## c-boron arsenide, As_B-Be_B, charge -1, atom: As with 4 As at 2.38 to 2.43 Å, part of the defect
r2SCAN ΔSCF results
remark: such values missed their lab check; one k-point can split like atoms by about 0.3 eV
binding-energy shift of the As 3d photoemission peak from its position in the defect-free material: -0.68 eV
initial-state contribution to the As 3d core-level shift relative to the perfect crystal: -0.21 eV
final-state contribution to the As 3d core-level shift relative to the perfect crystal: -0.47 eV

## diamond-cubic germanium, As_Ge-S_Ge, at the measured lattice, charge +1, atom: As with 3 Ge at 2.45 Å, part of the defect
HSE06 ΔSCF on r2SCAN geometries results
remark: such values missed their lab check; one k-point can split like atoms by about 0.3 eV
As 3d XPS chemical shift vs. As on the Ge site (q = +1): -0.94 eV

## In-terminated InAs(001) capped with HfO₂, As atom (bonded to 1 Si at 2.42 Å and 3 In at 2.67 to 2.74 Å; bonded to the added Si; 1.9 Å into the InAs from the interface) at an In dangling bond (backed by two As and one O) with Si in place of the In (charge +1; spin moment 1 μB; 0.1 Å into the InAs from the interface) in a stack
PBEsol ΔSCF on HSE06 geometries results
remark: atoms' shifts narrowly missed their lab check; one small model of the interface; the mean of any spin-split line
As 3d core-level shift relative to the same atom in the defect-free structure: 0.16 eV

## CuAu-type In₀.₅Ga₀.₅As, Si_In-V_Ga, In and Ga in alternate (001) planes (the real alloy is mostly random), charge -2, atom: As with 1 Ga at 2.43 Å and 2 In at 2.59 to 2.60 Å, 2.2 Å from the defect
PBEsol ΔSCF on r2SCAN geometries results
remark: such values missed their lab check; one k-point can split like atoms by about 0.3 eV
binding-energy shift of the As 3d photoemission peak from its position in the defect-free material: -0.93 eV

## zinc-blende GaAs [F-43m], Se on As's site next to interstitial H, charge 0, atom: As with 4 Ga at 2.42 to 2.46 Å, 3.0 Å from the defect
HSE06 ΔSCF on r2SCAN geometries results
remark: such values missed their lab check; one k-point can split like atoms by about 0.3 eV
binding-energy shift of the As 3d photoemission peak from its position in the defect-free material: -0.14 eV

## As-terminated In₀.₅Ga₀.₅As(001) capped with Al₂O₃, As atom (bonded to 1 Al at 2.47 Å, 1 Ga at 2.53 Å, 1 As at 2.54 Å and 1 In at 2.73 Å; 2.5 Å from the defect's centre; 1.3 Å into the In0.5Ga0.5As from the interface) at an As dangling bond (backed by one Al, one Ga and one In) (charge +1; 1.1 Å into the In0.5Ga0.5As from the interface) in a stack
r2SCAN ΔSCF on HSE06 geometries results
remark: atoms' shifts narrowly missed their lab check; one small model of the interface; the alloy is an ordered stand-in; a final state kept from drawing electrons into an empty level
As 3d binding energy minus its average over interior sites of the In₀.₅Ga₀.₅As without the defect: 0.87 eV

## zinc-blende GaP [F-43m], As on Ga's site, charge +2, atom: As with 4 P at 2.35 Å, part of the defect
HSE06 ΔSCF on r2SCAN geometries results
remark: such values missed their lab check; metastable, as the same atoms form a lower defect; one k-point can split like atoms by about 0.3 eV
As 3d XPS chemical shift vs. As on the Ga site (q = 0): 2.01 eV